Simulation summary

According to DFT-PBEsol, tetragonal Cu1 Hf1 Mo1 Zr1 (P4mm, tetragonal) has an E<sub>form</sub> of -0.12 eV/atom.

At the DFT-PBEsol level, rhombohedral Cr1 O6 Sn2 Zn1 (R3, rhombohedral) shows an E<sub>form</sub> of -1.55 eV/atom.

According to r2SCAN+SOC, rhombohedral ordered PbS<sub>0.25</sub>Se<sub>0.5</sub>Te<sub>0.25</sub> (R3m, rhombohedral) has an E<sub>form</sub> of -0.37 eV/atom.

According to DFT (r2SCAN), TaRuIrRh (Pmmm) has an E<sub>form</sub> of -0.56 eV/atom.

According to DFT (r2SCAN), monoclinic As2 O8 Pt1 Sr1 (C2/m, monoclinic) has an E<sub>form</sub> of -1.56 eV/atom.

At the MACE-MPA-0 (machine-learned potential) level, tetragonal Au5 Pd1 (P4/mmm, tetragonal) shows an E<sub>form</sub> of -0.04 eV/atom.

At the DFT (r2SCAN) level, Mg5S3SeTe (R3m) shows an E<sub>form</sub> of -1.46 eV/atom.

At the DFT (r2SCAN) level, cubic Al3 Pt1 (Pm-3m, cubic) shows an E<sub>form</sub> of -0.50 eV/atom.